Computed values

V_O–N complex near the a-HfO₂/a-SiO₂ interface (within non-crystalline HfO₂, 2.7 Å from interface no. 1) was studied in TASK (remark: one site in one model; the same calculation in HSE06 missed its lab check), where its transition level above valence band of amorphous HfO2 (+1/-1) equals 1.44 eV.